First-principles data

At the an independent-particle absorption spectrum (r2SCAN+rVV10, shifted to HSE06's gap) level, ordered RbNa₀.₅Li₀.₅Te in P4̄m2, #115 (gap: HSE06, wavelength: 589, thickness: 500) shows a calculated height of the onset of absorption above the band gap of 0.07 eV, a spread of the onset of absorption between polarisations of 0.19 eV, an absorption coefficient at 589 nm of 0.00 per μm, a limiting solar efficiency of a film 500 nm thick of 3.7 %, a refractive index at 589 nm of 2.18 and a birefringence at 589 nm of 0.015.

At the r²SCAN level, Y₂RuGa₃ intermetallic in Cmcm, #63 shows a volume of 18.6 Å³/atom.

According to r²SCAN, trolleite (Al₄(PO₄)₃(OH)₃) has an electronic permittivity by r2SCAN of 2.63.

According to r²SCAN, LiBe(SO4)F in P21 has a calculated band gap of 7.28 eV.

According to GGA-PBE, SrCrHO2 in P3121 has a volume of 11.4 Å³/atom.

At the r2SCAN+rVV10 level, RbSrBi intermetallic in Pnma, #62 shows a bulk modulus of 20 GPa.

At the RPBE against the same structure level, Heusler GdPd₂Sn (compare: structure) shows an energy in RPBE above the lower structure in its try's report of 27 meV per atom.

According to r²SCAN, ZnS in Pmn21 has a formation energy of -0.95 eV/atom. In experiments on ZnS (phase not stated), the formation enthalpy is -206 kJ/mol, or -1.068 eV/atom (298 K).